We ran r2SCAN+U on Al4VO7 (Cmcm) (remark: without LO-TO splitting) and found that its highest-frequency Γ mode without LO–TO splitting is 873 cm^-1.
When trigonal CoSb2O6 (P-31m) is calculated with r2SCAN+U (remark: without LO-TO splitting), the highest-frequency Γ mode without LO–TO splitting is 662 cm^-1.
We ran r2SCAN meta-GGA on cubic Sm2MnGa6 (Fm-3m) (remark: without LO-TO splitting) and found that its highest-frequency Γ mode without LO–TO splitting is 253 cm^-1.
When NaEr(PO4)F (C2/m) is calculated with r2SCAN meta-GGA (remark: without LO-TO splitting), the highest-frequency Γ mode without LO–TO splitting is 1089 cm^-1.
We ran PBEsol+U on monoclinic La4RhO7 (C2/m) (remark: without LO-TO splitting) and found that its highest-frequency Γ mode without LO–TO splitting is 567 cm^-1.
When rhombohedral Mg4SnSi (R-3m) is calculated with r2SCAN meta-GGA (remark: without LO-TO splitting), the highest-frequency Γ mode without LO–TO splitting is 282 cm^-1.
We ran r2SCAN+U on gaudefroyite (Ca4Mn3O3(BO3)3(CO3)) (remark: without LO-TO splitting) and found that its highest-frequency Γ mode without LO–TO splitting is 1499 cm^-1.
When cubic Ca3Rh2Ge3O12 (Ia-3d) is calculated with r2SCAN meta-GGA (remark: without LO-TO splitting), the highest-frequency Γ mode without LO–TO splitting is 798 cm^-1.
We ran r2SCAN+rVV10 on CsBrF (I4/mmm) (remark: without LO-TO splitting) and found that its highest-frequency Γ mode without LO–TO splitting is 279 cm^-1.
When monoclinic BaAl4Se7 (Pc) is calculated with r2SCAN+rVV10 (remark: without LO-TO splitting), the highest-frequency Γ mode without LO–TO splitting is 437 cm^-1.
When β1-Cu3Al (Fm-3m) is calculated with r2SCAN meta-GGA (remark: without LO-TO splitting), the highest-frequency Γ mode without LO–TO splitting is 301 cm^-1.
When monoclinic Mn2WO5 (C2/c) is calculated with r2SCAN+U (remark: has imaginary modes; without LO-TO splitting), the highest-frequency Γ mode without LO–TO splitting is 839 cm^-1.